Calculated properties

According to r²SCAN, ullmannite-type PdSSb in P213, #198 has an integrated solar absorptance A_sol of an optically flat surface of 51 %, a Q_LSP (−ε′/ε″) at 633 nm of 0.00 and a reflectance at 633 nm of 48 %.
According to r²SCAN, VNiSb in F-43m has an integrated solar absorptance A_sol of an optically flat surface of 55 %, a Q_LSP (−ε′/ε″) at 633 nm of 0.00, a reflectance at 633 nm of 42 %, a luminous transmittance in daylight (10 nm film) of 26 %, a polarised reflectance contrast ΔR at 633 nm of 0 points and an average interband ε_2 from 800 to 2500 nm of 18.3.
According to r2SCAN+rVV10, K2TiNiH6 in P4/mmm has an integrated solar absorptance A_sol of an optically flat surface of 62 %, a Q_LSP (−ε′/ε″) at 1064 nm of 0.91, a reflectance at 1064 nm of 66 %, a luminous transmittance in daylight (10 nm film) of 69 % and a polarised reflectance contrast ΔR at 1064 nm of 57 points.
At the r²SCAN level, hexagonal PPtZr in P-6m2, #187 shows an integrated solar absorptance A_sol of an optically flat surface of 52 %, a Q_LSP (−ε′/ε″) at 633 nm of 0.00, a reflectance at 633 nm of 47 %, a luminous transmittance in daylight (10 nm film) of 25 % and a polarised reflectance contrast ΔR at 633 nm of 2 points.
According to r2SCAN+rVV10, Ba4PtCd3 in Im-3m has an integrated solar absorptance A_sol of an optically flat surface of 43 % and a Q_LSP (−ε′/ε″) at 800 nm of 0.88.
According to r²SCAN, cubic CTh2 in Fd-3m, #227 has an integrated solar absorptance A_sol of an optically flat surface of 40 %, a Q_LSP (−ε′/ε″) at 633 nm of 0.26, a reflectance at 633 nm of 59 %, a luminous transmittance in daylight (10 nm film) of 28 %, a polarised reflectance contrast ΔR at 633 nm of 0 points and a plasma frequency anisotropy ω_p,mid/ω_p,max along the principal axes of 1.
According to r²SCAN, orthorhombic LuPt in Pnma, #62 has an integrated solar absorptance A_sol of an optically flat surface of 43 %, a Q_LSP (−ε′/ε″) at 633 nm of 0.01, a reflectance at 633 nm of 49 %, a luminous transmittance in daylight (10 nm film) of 32 %, a polarised reflectance contrast ΔR at 633 nm of 5 points and a plasma frequency anisotropy ω_p,mid/ω_p,max along the principal axes of 0.87.
At the r²SCAN level, orthorhombic Cd2PdSr in Cmcm, #63 shows an integrated solar absorptance A_sol of an optically flat surface of 33 %, a Q_LSP (−ε′/ε″) at 633 nm of 0.90, a reflectance at 633 nm of 71 %, a luminous transmittance in daylight (10 nm film) of 40 %, a polarised reflectance contrast ΔR at 633 nm of 20 points and an average interband ε_2 from 800 to 2500 nm of 35.4.
At the r²SCAN level, hexagonal ordered Mg0.125Zn0.875 in P-6m2, #187 shows an integrated solar absorptance A_sol of an optically flat surface of 16 %, a Q_LSP (−ε′/ε″) at 532 nm of 1.84, a reflectance at 532 nm of 86 %, a luminous transmittance in daylight (10 nm film) of 9 % and a polarised reflectance contrast ΔR at 532 nm of 2 points.
According to r²SCAN, tetragonal As2ScTi3 in I4mm, #107 has an integrated solar absorptance A_sol of an optically flat surface of 46 %, a Q_LSP (−ε′/ε″) at 633 nm of 0.00, a reflectance at 633 nm of 50 %, a luminous transmittance in daylight (10 nm film) of 30 %, a polarised reflectance contrast ΔR at 633 nm of 5 points and a plasma frequency anisotropy ω_p,mid/ω_p,max along the principal axes of 1.
At the r2SCAN+rVV10 level, MgInN in P4/nmm shows an integrated solar absorptance A_sol of an optically flat surface of 44 %, a Q_LSP (−ε′/ε″) at 633 nm of 0.13 and a reflectance at 633 nm of 57 %.
According to r²SCAN, tetragonal BaHgMg in P4/nmm, #129 has an integrated solar absorptance A_sol of an optically flat surface of 38 %, a Q_LSP (−ε′/ε″) at 532 nm of 0.07, a reflectance at 532 nm of 48 %, a luminous transmittance in daylight (10 nm film) of 38 % and a polarised reflectance contrast ΔR at 532 nm of 7 points.
At the r²SCAN level, tetragonal Ge2Ni2Sr in I4/mmm, #139 shows an integrated solar absorptance A_sol of an optically flat surface of 45 %, a Q_LSP (−ε′/ε″) at 532 nm of 0.00, a reflectance at 532 nm of 44 %, a luminous transmittance in daylight (10 nm film) of 36 % and a polarised reflectance contrast ΔR at 532 nm of 7 points.
According to r²SCAN, SrMgPt in Pnma has an integrated solar absorptance A_sol of an optically flat surface of 41 %, a Q_LSP (−ε′/ε″) at 633 nm of 0.47, a reflectance at 633 nm of 61 %, a luminous transmittance in daylight (10 nm film) of 34 %, a polarised reflectance contrast ΔR at 633 nm of 6 points and an average interband ε_2 from 800 to 2500 nm of 29.7.
At the r2SCAN+rVV10 level, YSb2Te in P4/nmm shows an integrated solar absorptance A_sol of an optically flat surface of 36 %, a Q_LSP (−ε′/ε″) at 633 nm of 0.78 and a reflectance at 633 nm of 71 %.
At the r²SCAN level, cubic Bi3Sr in Pm-3m, #221 shows an integrated solar absorptance A_sol of an optically flat surface of 23 %, a Q_LSP (−ε′/ε″) at 633 nm of 1.30, a reflectance at 633 nm of 78 % and a visible light transmittance of a 10 nm thick film of 24 %.
According to r²SCAN, rhombohedral Ga3Li2Mg in R-3m, #166 has an integrated solar absorptance A_sol of an optically flat surface of 42 %, a Q_LSP (−ε′/ε″) at 300 nm of 1.54, a reflectance at 300 nm of 76 %, a luminous transmittance in daylight (10 nm film) of 12 % and a polarised reflectance contrast ΔR at 300 nm of 5 points.
According to r²SCAN, hexagonal NbS2Sb2 in P-6m2, #187 has an integrated solar absorptance A_sol of an optically flat surface of 36 %, a Q_LSP (−ε′/ε″) at 633 nm of 0.10, a reflectance at 633 nm of 54 % and a luminous transmittance in daylight (10 nm film) of 35 %.
According to r2SCAN+rVV10, rhombohedral Ca2ISiZn in R3m, #160 has an integrated solar absorptance A_sol of an optically flat surface of 66 %, a Q_LSP (−ε′/ε″) at 633 nm of 0.00 and a reflectance at 633 nm of 33 %.
According to r²SCAN, cubic PZr in Fm-3m, #225 has an integrated solar absorptance A_sol of an optically flat surface of 40 %, a Q_LSP (−ε′/ε″) at 633 nm of 0.07, a reflectance at 633 nm of 38 %, a polarised reflectance contrast ΔR at 633 nm of 0 points and a plasma frequency anisotropy ω_p,mid/ω_p,max along the principal axes of 1.
At the r²SCAN level, hexagonal Lu3Si5 in P-62m, #189 shows an integrated solar absorptance A_sol of an optically flat surface of 42 %, a Q_LSP (−ε′/ε″) at 633 nm of 0.00, a reflectance at 633 nm of 55 % and a luminous transmittance in daylight (10 nm film) of 16 %.
At the r²SCAN level, BaAl2Si2 in Cmcm shows an integrated solar absorptance A_sol of an optically flat surface of 53 %, a Q_LSP (−ε′/ε″) at 300 nm of 0.54, a reflectance at 300 nm of 61 %, a luminous transmittance in daylight (10 nm film) of 18 % and a polarised reflectance contrast ΔR at 300 nm of 4 points.
At the r²SCAN level, SrCaCu2O4 in I4/mmm shows an integrated solar absorptance A_sol of an optically flat surface of 55 %, a Q_LSP (−ε′/ε″) at 633 nm of 0.00, a reflectance at 633 nm of 37 % and a polarised reflectance contrast ΔR at 633 nm of 35 points.
At the r²SCAN level, rhombohedral AgPTe2 in R-3m, #166 shows an integrated solar absorptance A_sol of an optically flat surface of 28 %, a Q_LSP (−ε′/ε″) at 633 nm of 0.35, a reflectance at 633 nm of 77 %, a luminous transmittance in daylight (10 nm film) of 6 %, a polarised reflectance contrast ΔR at 633 nm of 4 points and an average interband ε_2 from 800 to 2500 nm of 41.4.
According to r²SCAN, tetragonal Ca2Cd2Mg in P4/mbm, #127 has an integrated solar absorptance A_sol of an optically flat surface of 23 %, a Q_LSP (−ε′/ε″) at 633 nm of 1.98, a reflectance at 633 nm of 80 % and a luminous transmittance in daylight (10 nm film) of 51 %.
According to r²SCAN, tetragonal ScSn2 in I41/amd, #141 has an integrated solar absorptance A_sol of an optically flat surface of 35 %, a Q_LSP (−ε′/ε″) at 633 nm of 0.21, a reflectance at 633 nm of 61 %, a luminous transmittance in daylight (10 nm film) of 21 %, a polarised reflectance contrast ΔR at 633 nm of 6 points and a plasma frequency anisotropy ω_p,mid/ω_p,max along the principal axes of 1.
At the r²SCAN level, NaTiNi2 in Fm-3m shows an integrated solar absorptance A_sol of an optically flat surface of 40 %, a Q_LSP (−ε′/ε″) at 350 nm of 0.83, a reflectance at 350 nm of 67 %, a luminous transmittance in daylight (10 nm film) of 23 %, a polarised reflectance contrast ΔR at 350 nm of 0 points and a plasma frequency anisotropy ω_p,mid/ω_p,max along the principal axes of 1.
At the r2SCAN+rVV10 level, hexagonal NSbZr2 in P63/mmc, #194 shows an integrated solar absorptance A_sol of an optically flat surface of 43 %, a Q_LSP (−ε′/ε″) at 633 nm of 0.16 and a reflectance at 633 nm of 55 %.
At the r²SCAN level, MoPt in Pmma shows an integrated solar absorptance A_sol of an optically flat surface of 38 %, a Q_LSP (−ε′/ε″) at 633 nm of 0.00, a reflectance at 633 nm of 57 % and a luminous transmittance in daylight (10 nm film) of 13 %.
At the r²SCAN level, cubic PtRuZr2 in Fm-3m, #225 shows an integrated solar absorptance A_sol of an optically flat surface of 38 %, a Q_LSP (−ε′/ε″) at 633 nm of 0.30, a reflectance at 633 nm of 47 % and a luminous transmittance in daylight (10 nm film) of 43 %.
According to r²SCAN, MgPd2In in Fm-3m has an integrated solar absorptance A_sol of an optically flat surface of 24 %, a Q_LSP (−ε′/ε″) at 633 nm of 2.30, a reflectance at 633 nm of 78 % and a luminous transmittance in daylight (10 nm film) of 61 %.
At the r2SCAN+rVV10 level, trigonal CdIn2Sn2 in P-3m1, #164 shows an integrated solar absorptance A_sol of an optically flat surface of 11 %, a Q_LSP (−ε′/ε″) at 633 nm of 2.35, a reflectance at 633 nm of 89 %, a luminous transmittance in daylight (10 nm film) of 12 %, a polarised reflectance contrast ΔR at 633 nm of 2 points and an average interband ε_2 from 800 to 2500 nm of 99.2.